First-principles data

## ZrGe2(010) on Ba2SnO4(001)
r2SCAN+rVV10 results
remark: this method failed a lab check: work of separation
separation work: 1.03 J m-2

## PbF2(111) on hexagonal MoS2(0001)
r2SCAN+rVV10 results
separation work: 0.30 J m-2
shortest interfacial contact distance: 3.04 Å
interfacial dipole: 0.19 eV

## AlGaN (43.75% Al)/AlGaN (56.25% Al) interface, pseudomorphic on GaN(0001)
HSE06 with spin–orbit coupling results
remark: this method failed a lab check: barrier for holes
ΔE_v (Al0.4375Ga0.5625N relative to Al0.5625Ga0.4375N): 0.048 eV

## Cmcm SnSe(111) on Pca21 HfO2(110)
r2SCAN+rVV10 results
separation work: 1.38 J m-2
shortest interfacial contact distance: 2.14 Å
interfacial dipole: 1.16 eV

## NbB2 on an O-terminated diamond(111) substrate
r²SCAN results
energy per unit interface area: -5.03 J m-2

## Ba0.5Pb0.5Hf0.75Ti0.25O3/LaScO3 interface, pseudomorphic on LaScO3(001)
a dielectric-dependent hybrid with spin–orbit coupling results
remark: this method failed a lab check: barrier for electrons
ΔE_c (LaScO3 relative to Ba0.5Pb0.5Hf0.75Ti0.25O3): 1.848 eV

## VNi2Ga on GaN(10-10)
r²SCAN results
energy per unit interface area: 1.56 J m-2

## Zn/ZrO2
r2SCAN with HSE06 band edges results
remark: a learned potential made the glass; doubtful
p-type barrier height: 3.895 eV

## ZrGa2 on an AlGaN2(000-1) substrate
r2SCAN with HSE06 band edges results
remark: this method failed its lab check
n-type barrier height: 1.69 eV
p-type barrier height: 2.50 eV

## CoPt(101) on Mo(110)
r2SCAN+rVV10 results
separation work: 4.82 J m-2
shortest interfacial contact distance: 2.42 Å
junction contact potential: 0.55 eV

## Zr2Si on an AlGaN2(000-1) substrate
r2SCAN with HSE06 band edges results
remark: this method failed its lab check
n-type barrier height: 1.23 eV
p-type barrier height: 2.95 eV

## Y2C3(100) on Cu2ZnGeTe4(001)
r2SCAN+rVV10 with HSE06 band edges results
remark: this method failed a lab check: a barrier's change between two metals on one substrate
n-type barrier height: -0.04 eV
p-type barrier height: 0.43 eV

## CdGeAs2(110) on AgGaSe2(110)
r2SCAN+rVV10 results
separation work: 1.15 J m-2
shortest interfacial contact distance: 2.41 Å
interfacial dipole: -0.24 eV

## SmRh(110) on MoO3(100)
r2SCAN+rVV10 results
shortest interfacial contact distance: 2.04 Å
interfacial dipole: -3.04 eV

## Ir(111) on B2O3(01−11) (trigonal boria structure)
r2SCAN+rVV10 results
separation between the metal and substrate slabs: 2.81 Å

## Ir(001) on In2O3(110) (bixbyite structure)
r2SCAN+rVV10 results
separation between the metal and substrate slabs: 1.53 Å

## amorphous B0.8Nb0.2O1.7 on Si
r²SCAN results
remark: a learned potential made the glass; this method failed its lab check
dielectric layer mass density: 2.167 g/cc
electronic contribution to the insulator's dielectric constant: 2.391

## R-3m CuAlO2(01-12) on I4/mmm Ba2ZnN2(001)
r2SCAN+rVV10 results
separation work: 0.90 J m-2
shortest interfacial contact distance: 1.97 Å
interfacial dipole: 3.06 eV

## Fm-3m Ir(100) on Fm-3m CaSe(100)
r2SCAN+rVV10 results
shortest interfacial contact distance: 2.71 Å
interfacial dipole: 2.67 eV

## P-4m2 InGaSb2(001) [zincblende (100)] on F-43m InAs(100), fit 3
r2SCAN+rVV10 results
remark: not checked against measurements
ΔE_v (InGaSb2 relative to InAs): 0.65 eV
ΔE_c (InGaSb2 relative to InAs): 0.48 eV

## β-Ga2O3/β-Al0.5In0.25Ga1.25O3 interface, pseudomorphic on β-In0.25Ga1.75O3(010)
a dielectric-dependent hybrid with spin–orbit coupling results
remark: this method failed a lab check: barrier for holes
ΔE_v (β-Ga2O3 relative to β-Al0.5In0.25Ga1.25O3): -0.043 eV

## CrGeTe3(0001) with a CeO2(111) overlayer
r2SCAN+rVV10 with HSE06 band edges results
ΔE_v (CeO2 relative to CrGeTe3): -1.63 eV

## cubic GeTe(110) with a Bi2Ti4O11(201) overlayer
r2SCAN+rVV10 with HSE06 band edges results
ΔE_v (Bi2Ti4O11 relative to GeTe): -3.39 eV
ΔE_c (Bi2Ti4O11 relative to GeTe): -0.11 eV

## Pt3W/HfO2
r²SCAN results
remark: a learned potential made the glass
work function of the separated electrode: 4.972 eV
unrelaxed W_sep: 1.855 J m-2